{"compound": "ordered CdSe₀.₆Te₀.₄", "space_group": "R3m, no. 160", "method": "PET-OMAD-S (machine-learned potential)", "average lattice thermal conductivity at room temperature [W/(m·K)]": 3.492, "phonon thermal conductivity perpendicular to the c-axis at room temperature [W/(m·K)]": 3.594, "mean phonon thermal conductivity κph at room temperature, excluding phonon-isotope scattering [W/(m·K)]": 3.535}
{"compound": "ordered Mg₀.₅Zn₀.₅S", "space_group": "Pmc2₁, no. 26", "method": "PET-MAD-S 1.6 (machine-learned potential)", "average lattice thermal conductivity at room temperature [W/(m·K)]": 15.50, "mean phonon thermal conductivity κph at room temperature, excluding phonon-isotope scattering [W/(m·K)]": 16.23}
{"compound": "O4 Si1 Zn2", "space_group": "I4̄2m, no. 121", "system": "at 12 GPa", "method": "r2SCAN", "average lattice thermal conductivity at room temperature [W/(m·K)]": 10.61, "phonon thermal conductivity perpendicular to the c-axis at room temperature [W/(m·K)]": 8.798, "mean phonon thermal conductivity κph at room temperature, excluding phonon-isotope scattering [W/(m·K)]": 10.86}
{"compound": "Al3 As1 Sb2", "space_group": "P3m1, no. 156", "system": "-0.8% biaxial strain in the (0001) plane", "method": "PET-MAD-S 1.6 (machine-learned potential)", "average lattice thermal conductivity at room temperature [W/(m·K)]": 32.55, "phonon thermal conductivity perpendicular to the c-axis at room temperature [W/(m·K)]": 34.89, "c-axis lattice thermal conductivity at room temperature [W/(m·K)]": 27.88, "mean phonon thermal conductivity κph at room temperature, excluding phonon-isotope scattering [W/(m·K)]": 33.09}
{"compound": "B3N2P", "space_group": "I-4m2", "system": "+0.75% biaxial strain in the (110) plane", "method": "PBEsol", "remark": "doubtful", "average lattice thermal conductivity at room temperature [W/(m·K)]": 176.2, "phonon thermal conductivity perpendicular to the c-axis at room temperature [W/(m·K)]": 198.6, "mean phonon thermal conductivity κph at room temperature, excluding phonon-isotope scattering [W/(m·K)]": 192.8}
{"compound": "ordered Mg₀.₅Zn₀.₅Se", "space_group": "P3m1, no. 156", "system": "at 4.5 GPa", "method": "PET-MAD-S 1.6 (machine-learned potential)", "average lattice thermal conductivity at room temperature [W/(m·K)]": 13.72, "phonon thermal conductivity perpendicular to the c-axis at room temperature [W/(m·K)]": 14.27, "c-axis lattice thermal conductivity at room temperature [W/(m·K)]": 12.62, "mean phonon thermal conductivity κph at room temperature, excluding phonon-isotope scattering [W/(m·K)]": 14.56}
{"compound": "Al2 Ga1 N4 Sc1", "space_group": "Cmmm, no. 65", "system": "at 16 GPa", "method": "PET-OMat-S (machine-learned potential)", "average lattice thermal conductivity at room temperature [W/(m·K)]": 22.48, "mean phonon thermal conductivity κph at room temperature, excluding phonon-isotope scattering [W/(m·K)]": 22.66}
{"compound": "Al1 B5 N6", "space_group": "P3m1, no. 156", "method": "PET-OMat-S (machine-learned potential)", "average lattice thermal conductivity at room temperature [W/(m·K)]": 183.2, "phonon thermal conductivity perpendicular to the c-axis at room temperature [W/(m·K)]": 233.4, "c-axis lattice thermal conductivity at room temperature [W/(m·K)]": 82.70, "mean phonon thermal conductivity κph at room temperature, excluding phonon-isotope scattering [W/(m·K)]": 225.8}
{"compound": "Ba1 Mg2 Sb2", "space_group": "P3̄m1, no. 164", "method": "r2SCAN", "average lattice thermal conductivity at room temperature [W/(m·K)]": 7.076, "phonon thermal conductivity perpendicular to the c-axis at room temperature [W/(m·K)]": 7.281, "c-axis lattice thermal conductivity at room temperature [W/(m·K)]": 6.667, "mean phonon thermal conductivity κph at room temperature, excluding phonon-isotope scattering [W/(m·K)]": 7.220}
{"compound": "Cu2 O2 Sr1", "space_group": "I4₁/amd, no. 141", "method": "PET-OMAD-S (machine-learned potential)", "average lattice thermal conductivity at room temperature [W/(m·K)]": 1.691, "phonon thermal conductivity perpendicular to the c-axis at room temperature [W/(m·K)]": 1.602, "c-axis lattice thermal conductivity at room temperature [W/(m·K)]": 1.868, "mean phonon thermal conductivity κph at room temperature, excluding phonon-isotope scattering [W/(m·K)]": 1.694}
{"compound": "Ba4 Hf1 O8 Sn1", "space_group": "Cmmm, no. 65", "method": "PET-MAD-S 1.6 (machine-learned potential)", "average lattice thermal conductivity at room temperature [W/(m·K)]": 4.886, "mean phonon thermal conductivity κph at room temperature, excluding phonon-isotope scattering [W/(m·K)]": 4.904}
{"compound": "CuAlS2", "space_group": "P-4m2", "system": "at 6 GPa", "method": "PET-MAD-S 1.6+D3(BJ) (machine-learned potential)", "average lattice thermal conductivity at room temperature [W/(m·K)]": 7.574, "phonon thermal conductivity perpendicular to the c-axis at room temperature [W/(m·K)]": 8.558, "c-axis lattice thermal conductivity at room temperature [W/(m·K)]": 5.604, "mean phonon thermal conductivity κph at room temperature, excluding phonon-isotope scattering [W/(m·K)]": 7.640}